Calculated properties

Calculations on gallium niobate in Cmcm with r²SCAN+D3(BJ) yield a lowest optical phonon at the zone centre (negative if imaginary) of 132.8 cm⁻¹, a mean electronic relative permittivity of 3.891 and a long-wavelength refractive index (mean over directions) of 1.973.